Simulation summary

Within HSE06 on r²SCAN geometries, a Ga atom (bonded to 4 O; 3.78 Å from the defect) at interstitial H (charge -1; as a hydroxyl; nearest metals Ga at 2.3 Å, Ga at 2.5 Å, In at 2.7 Å, In at 2.9 Å and Ga at 2.9 Å) in a-InGaZnO4 obtained at a quenching rate of 3 K ps⁻¹ (remark: such values missed their lab check; a learned potential made the glass; it may ionize in a larger cell; metals trap two of the electrons, and in HSE06 such forms are almost never as stable as charge +1; includes a lasting rearrangement of the glass) is found to have a ⁷¹Ga C_Q of 23.6 MHz.